Computed values

We ran rVV10 on Re substituting for Si in orthorhombic SiSe2 (Ibam) (1 in 16) and found that its net spin magnetic moment per cell is 1 Bohr magnetons and its maximum spin magnetic moment on a single atom is 0.550 Bohr magnetons. We ran HSE06 hybrid DFT on a selenium dopant on a carbon site in GaAuCr$_4$C$_2$ (P$\bar{6}$m2) (1-in-8 replacement) and found that its net spin magnetic moment per cell is 38.32 Bohr magnetons and its maximum spin magnetic moment on a single atom is 3.054 Bohr magnetons. When a lutetium dopant on a strontium site in WSrO$_4$ (C2/c) (1-in-4 replacement) is calculated with DFT-LDA (remark: doubtful: the moment doesn't fit the electron count, so bands are partly filled on this k-mesh), the net spin magnetic moment per cell is 0.694 Bohr magnetons and the maximum spin magnetic moment on a single atom is 0.412 Bohr magnetons. When a zinc dopant on an aluminum site in AlFe$_2$Mn (I4/mmm) (1-in-8 replacement) is calculated with DFT (PBEsol) (remark: doubtful: the moment doesn't fit the electron count, so bands are partly filled on this k-mesh), the net spin magnetic moment per cell is 0.549 Bohr magnetons and the maximum spin magnetic moment on a single atom is 2.161 Bohr magnetons. We ran DFT (PBEsol) on a neutral barium-site vacancy (site 1 of 2) in Fe$_2$HfBa$_3$O$_9$ (P$\bar{3}$m1) (30-site supercell) (remark: doubtful: the moment doesn't fit the electron count, so bands are partly filled on this k-mesh) and found that its net spin magnetic moment per cell is 13.53 Bohr magnetons and its maximum spin magnetic moment on a single atom is 2.906 Bohr magnetons. We ran DFT (PBEsol) on a neutral oxygen-site vacancy (next to 1 Ta) in VTa$_2$O$_6$ (C2/m) (36-site supercell) and found that its net spin magnetic moment per cell is 11.93 Bohr magnetons and its maximum spin magnetic moment on a single atom is 2.145 Bohr magnetons. We ran DFT (PBEsol) on a nickel dopant on an iron site in FeTlK$_2$O$_4$ (I$\bar{4}$) (1-in-4 replacement) (remark: not the ground state; doubtful: the moment doesn't fit the electron count, so bands are partly filled on this k-mesh) and found that its net spin magnetic moment per cell is 17.9 Bohr magnetons and its maximum spin magnetic moment on a single atom is 3.703 Bohr magnetons. When a germanium dopant on a phosphorus site in AgPS$_4$ (P$\bar{1}$) (1-in-6 replacement) is calculated with mBEEF (remark: doubtful: the moment doesn't fit the electron count, so bands are partly filled on this k-mesh), the net spin magnetic moment per cell is 0.750 Bohr magnetons and the maximum spin magnetic moment on a single atom is 0.130 Bohr magnetons. When Sn substituting for Ni (site 1 of 2) in BaNi4O8 (R-3m) (1 in 8) is calculated with DFT-LDA, the net spin magnetic moment per cell is 3.96 Bohr magnetons and the maximum spin magnetic moment on a single atom is 0.669 Bohr magnetons. When a neutral strontium-site vacancy (next to 6 Ba and 6 Sr) in Sr$_7$Ba$_2$ (P$\bar{3}$1m) (27-site supercell) is calculated with HSE12s (remark: doubtful), the net spin magnetic moment per cell is 8 Bohr magnetons and the maximum spin magnetic moment on a single atom is 0.272 Bohr magnetons. We ran r²SCAN+rVV10 on FeZn$_5$Hg$_3$Se$_9$ (Cm) (two dopants in close proximity) and found that its net spin magnetic moment per cell is 8.014 Bohr magnetons and its maximum spin magnetic moment on a single atom is 3.454 Bohr magnetons. We ran r²SCAN+D3(BJ) on an arsenic dopant on a selenium site in Al$_2$BaS$_2$Se$_2$ (Cccm) (6.25% As substitution) and found that its net spin magnetic moment per cell is 1 Bohr magnetons and its maximum spin magnetic moment on a single atom is 0.416 Bohr magnetons. When a neutral hafnium-site vacancy in HfMnF$_6$ (Fm$\bar{3}$m) (32-site supercell) is calculated with DFT (PBEsol), the net spin magnetic moment per cell is 16 Bohr magnetons and the maximum spin magnetic moment on a single atom is 4.148 Bohr magnetons. When a neutral interstitial copper atom in AlK$_2$H$_5$ (P4/mmm) (32-site supercell) is calculated with DFT (PBEsol) (remark: doubtful: the moment doesn't fit the electron count, so bands are partly filled on this k-mesh), the net spin magnetic moment per cell is 0.852 Bohr magnetons and the maximum spin magnetic moment on a single atom is 0.030 Bohr magnetons. We ran DFT-LDA on a zinc dopant on a chromium site (site 1 of 2) in Cr$_2$VScO$_6$ (R3) (1-in-8 replacement) and found that its net spin magnetic moment per cell is 14 Bohr magnetons and its maximum spin magnetic moment on a single atom is 2.606 Bohr magnetons. We ran vdW-DF-cx on a bismuth dopant on a germanium site in SnSrGeO$_5$ (C2/c) (1-in-4 replacement) and found that its net spin magnetic moment per cell is 0.925 Bohr magnetons and its maximum spin magnetic moment on a single atom is 0.178 Bohr magnetons. When a neutral Li vacancy (site 2 of 2) in Li2TiO3 (C2/c) (36-atom cell) is calculated with r2SCAN meta-GGA, the net spin magnetic moment per cell is 0.913 Bohr magnetons and the maximum spin magnetic moment on a single atom is 0.073 Bohr magnetons. When NbSi$_7$N$_8$O$_4$ (P1) (middle pair) is calculated with DFT (PBEsol), the net spin magnetic moment per cell is 2 Bohr magnetons, the maximum spin magnetic moment on a single atom is 0.453 Bohr magnetons and the defect–defect interaction energy (negative if attractive) is -0.306 eV. We ran DFT-LDA on a neutral phosphorus-site vacancy (site 3 of 4) in Al$_5$Ga$_3$P$_4$As$_4$ (R3m) (48-site supercell) (remark: doubtful) and found that its net spin magnetic moment per cell is 0.357 Bohr magnetons and its maximum spin magnetic moment on a single atom is 0.031 Bohr magnetons. We ran DFT (PBEsol) on a chromium dopant on a zinc site (site 3 of 3) in 6H-ZnS (P6$_3$mc) (1-in-18 replacement) and found that its net spin magnetic moment per cell is 4 Bohr magnetons and its maximum spin magnetic moment on a single atom is 3.263 Bohr magnetons. When a bismuth dopant on a mercury site in HgSrO$_2$ (R$\bar{3}$m) (1-in-7 replacement) is calculated with WC, the net spin magnetic moment per cell is 1 Bohr magnetons and the maximum spin magnetic moment on a single atom is 0.459 Bohr magnetons. We ran r²SCAN+rVV10 on neutral antisite tellurium on the bismuth sublattice (site 3 of 4) in Bi$_4$S$_3$Te$_3$ (Cm) (30-site supercell) (remark: doubtful: the moment doesn't fit the electron count, so bands are partly filled on this k-mesh) and found that its net spin magnetic moment per cell is 0.778 Bohr magnetons and its maximum spin magnetic moment on a single atom is 0.193 Bohr magnetons. When H substituting for O (site 2 of 3) in orthorhombic Ba2SiO4 (Pnma) (1 in 16) is calculated with r²SCAN+D3(BJ)-ATM, the net spin magnetic moment per cell is 1 Bohr magnetons and the maximum spin magnetic moment on a single atom is 0.053 Bohr magnetons. When Sb substituting for Se in Fr3TeSe (P3) (1 in 6) is calculated with TM, the net spin magnetic moment per cell is 1 Bohr magnetons and the maximum spin magnetic moment on a single atom is 0.251 Bohr magnetons.